Computed values

With GGA-PBE, we obtain for ZnSiN2 in P3m1, No. 156 ((0001) biaxial strain, ε = +2.25%) a min. optical phonon freq. at Γ (imag. as negative) of 166.8 1/cm.
Calculations on GeSn3O4 in P4mm, No. 99 with rVV10 yield an effective mass of electrons of 0.29 m_0.